Calculations on the (10-10) surface of La3FeGa3Ge2 (P-62m) (6.2 Å film) with HSE06 (remark: doubtful: it includes the strain energy of another functional's geometry) yield a surface formation energy of 1.04 J/m².

Calculations on a Nb-on-Si substitution in HP-clinoenstatite magnesium metasilicate (1 in 8) with HSE12 yield a computed largest Eg near the Fermi energy of 3.509 eV, a computed ε(lowest unoccupied) − ε(highest occupied) of 3.344 eV, a net spin magnetisation per cell of 1 μB and a maximum local spin moment of 0.466 μB. When undoped MgSiO3 (enstatite, Pbca) is measured, the band gap is 8.8 eV (300 K, normal-incidence specular reflectance).

With r2SCAN+D3(BJ), we obtain for a Si-on-Al substitution in trigonal SnAl2Sr3O9 (P-3m1) (16.7% Si) (remark: doubtful: the average over energy may be far from the value at the Fermi level itself, and can even change the other way) a density of states within about 0.4 eV of the Fermi energy of 0.495 states/eV per atom.

With rVV10, we obtain for a Bi-on-Pt substitution (site 2 of 2) in trigonal Pt3VTe8 (P-3m1) (1 in 9) a substitution energy of 1.42 eV.

With rev-vdW-DF2, we obtain for the (110) tetragonal PdIrNb2 surface (P4/mmm) (7.9 Å film) a computed energy band gap of 0.00 eV.

With HSE06, we obtain for the (010) surface of MnAlSi (Pnma) (4.5 Å film) (remark: doubtful) a work function Φ of 4.26 eV.

Calculations on monoclinic Ag2Rb2Cs2PAs (Pm) with MACE-MPA-0 (machine-learned potential) yield an average volume per atom of 34.7 Å³/atom.

Calculations on tetragonal Ni7Pd (P4/mmm) with r²SCAN yield a density of states within about 0.4 eV of the Fermi energy of 1.193 states/eV per atom, a spin polarization around the Fermi energy of -74.30 % and a maximum local spin moment of 0.836 μB.

Calculations on Al5N3As2 (C2) with PET-MAD-S 1.6 (machine-learned potential) yield a bulk elastic modulus of 139 GPa.

Calculations on a neutral S interstitial in orthorhombic Sc3AsS2 (Immm) (30-atom cell) with r²SCAN yield a density of states within about 0.4 eV of the Fermi energy of 0.422 states/eV per atom.

Calculations on P substituting for Se (site 1 of 2) in Nb2MoSe2Te4 (P3m1) (1 in 8) with HSE06 (remark: doubtful: it includes the strain energy of another functional's geometry) yield a substitution energy of 1.14 eV.

Calculations on the (110) orthorhombic nickel monoboride surface (Pnma) (7.8 Å film) with PET-OMat-S (machine-learned potential) yield a surface formation energy of 1.95 J/m².